First-principles data

Ni2AuAgSn4 (P2/m); PET-OMat-S (machine-learned potential); B0: 81 GPa
Ta7Co (Im-3m); MS-B86bl; theoretical band-gap energy: 0.00 eV
Hg2SiTe4 (I-42m); GGA-PBEsol; formation energy: -0.09 eV atom⁻¹
PdCo2RhO6 (R3), R3 order with 50% unlike pairs; CHGNet 0.3.0 (machine-learned potential); stiffness matrix element C44: 45.94 GPa; maximum phonon frequency at Γ (simulation cell): 485.5 cm-1; total energy with respect to the R3 configuration with 100% unlike-atom pairs: 1.021 meV/atom; νH: 0.366; vL (polycrystal): 5.419 km/s; polycrystalline transverse sound velocity: 2.488 km/s
Y2Re2CSi2 (C2/m), at 3 GPa; r2SCAN meta-GGA; longest Si–X distance (X = first-shell neighbor): 2.516 Å; change in cell volume: -1.936 %
MgLuCu2 (Cmcm); MACE-MPA-0 (machine-learned potential); B0: 62 GPa
LiAgAl2Se4 (I-42m); BLYP; B0: 41 GPa
BaCuTeO6 (P-31m); r2SCAN meta-GGA; density of states N(E) averaged over approximately EF ± 0.4 eV: 0.417 states/eV per atom; ΔE relative to the P312 configuration: 255.4 meV/atom
ScTi5N6 (C2/m); WC; density of states N(E) averaged over approximately EF ± 0.4 eV: 0.386 states/eV per atom
Ca2BiSbO6 (C2/m); SevenNet-l3i5 (machine-learned potential); B0: 128 GPa
Hg4SSeTe2 (P1); SOGGA11 (remark: doubtful: it includes the strain energy of another functional's geometry); formation energy: -0.20 eV atom⁻¹
Co4NiPd3 (R-3m); EAM (force field); volume per atom: 12.7 Å³/atom